[M08-HX] ordered RbTe0.75Se0.25 in Pm: calculated bandgap = 3.85 eV
[WC] ZnCo2Y3 in P4/mmm (remark: doubtful: it includes the strain energy of another functional's geometry): formation energy per atom = -0.18 eV atom⁻¹
[PBEsol] Ru6CoAg in Pm-3: calculated bandgap = 0.00 eV
[LDA] Y2H2FBr3 in P3m1: m_h* (harmonic average over directions) = 1.661 m_0
[HLE17] ordered Ga0.625Al0.375P0.125Sb0.875 in Pmm2: calculated bandgap = 0.47 eV
[HSE06] PbTi4O9 in C2: cell volume per atom = 13.8 Å^3/atom
[r2SCAN] ordered SnZnSe1.75Te0.25 in P3m1: formation energy per atom = -0.49 eV atom⁻¹
[r2SCAN+D3(BJ)] C4HN5 in P21/c, +2.4% biaxial strain in the (010) plane: electron band mass = 2.93 m_0
[MS2] ZrMgSi2O7 in C2: electron band mass = 1.25 m_0
[PBEsol] BiKSTe in R3m (remark: doubtful): m_h* (harmonic average over directions) = 0.339 m_0
[r2SCAN+D3(BJ)] CHI3 in P63, at 3 GPa: cell volume per atom = 24.8 Å^3/atom
[SevenNet-0 (machine-learned potential)] ZrNbPt2Pd4 in P4/mmm: C44 = 63.31 GPa, Hill-averaged Poisson ratio = 0.369, speed of sound (longitudinal, polycrystalline) = 4.678 km s⁻¹, transverse acoustic velocity v_T in polycrystalline form = 2.128 km s⁻¹, Debye temperature Θ_D from the average sound velocity = 282.2 K
[r2SCAN] D019 GaMn3 in P63/mmc: C13 = 13.09 GPa, C33 = 151.1 GPa, C44 = 66.48 GPa, largest atomic spin magnetic moment = 3.661 μB, Hill-averaged Poisson ratio = 0.080, speed of sound (longitudinal, polycrystalline) = 4.479 km s⁻¹ [measured: ordered moment = 2.4 μB (D0_19, for Mn)]
[PBEsol] TiCu4Cd in F-43m: incompressibility = 148 GPa
[r2SCAN+rVV10] ordered SnSe1.5Te0.5 in P-6m2: calculated bandgap = 0.00 eV
[r2SCAN] CuPTe3 in P42/mnm, -2.25% biaxial strain in the (001) plane, other dimensions held: ⟨d_NN⟩ = 2.528 Å, shortest center-to-vertex distance in the Te coordination polyhedron = 2.511 Å, maximum first-shell Te–neighbour separation r_max = 2.642 Å
[r2SCAN] MoSi4C5 in R3m, +1% biaxial strain in the (0001) plane: N(E) within ~0.2 eV of E_F = 0.126 states/eV per atom, strain energy = 3.744 meV atom⁻¹, mean in-plane stress (negative in compression) = 5.541 GPa
[PET-OMat-S (machine-learned potential)] Pd3Pt2CoMn2 in Amm2, at 20 GPa: cell volume per atom = 12.7 Å^3/atom
[LDA+U] ReU3O12 in Im-3m (remark: doubtful): N(E) within ~0.4 eV of E_F = 0.317 states/eV per atom, spin polarization near the Fermi level = 54.87 %
[PBEsol] Ag7W in I4/mmm: N(E) within ~0.2 eV of E_F = 0.618 states/eV per atom
[LDA] Pt4TaS7Se3 in P3m1, +2.25% shear strain between [1-100] and [0001]: calculated bandgap = 0.00 eV
[vdW-DF-C09] Ir2RhCo4Ni in P4/mmm (remark: doubtful: it includes the strain energy of another functional's geometry): formation energy per atom = 0.05 eV atom⁻¹
[SevenNet-0 (machine-learned potential)] HfCa2O4 in I4/mmm (remark: without LO-TO splitting): highest Γ-point phonon frequency = 647 cm-1
[MACE-MPA-0 (machine-learned potential)] PbVO2 in R-3m (remark: doubtful: the cell is unstable against strain in DFT): C11 = 193.2 GPa, C12 = 153.1 GPa, C13 = 8.15 GPa, C33 = 151.1 GPa, C44 = -8.43 GPa